PBEsol run on SrBaLi₂P₂ (Imm2) finished: B0 = 45 GPa
PET-OMAD-S (machine-learned potential) run on chalcopyrite NaPN2 (I-42d) finished: B0 = 136 GPa
HISS run on Ga₂Al₂P₂AsSb (Pmm2) finished: B0 = 81 GPa
vdW-DF-C09 run on CsSnH (P21/m) finished: B0 = 14 GPa